Simulation summary

With r2SCAN, we obtain for defect complex of an oxygen vacancy and an added hydrogen atom near the a-Al2O3/a-SiO2 heterointerface (0.5 Å into the amorphous SiO2 from interface 1) (remark: one site in one model; includes a wider rearrangement of the stack; the passivant doesn't stay bonded at the defect; an unsure charge correction; its depth differs with its charge; not checked against measurements) a binding energy (positive if bound) relative to interstitial H 4.3 Å into the amorphous SiO2 (Fermi level at the VBM of amorphous Al2O3) of 0.16 eV.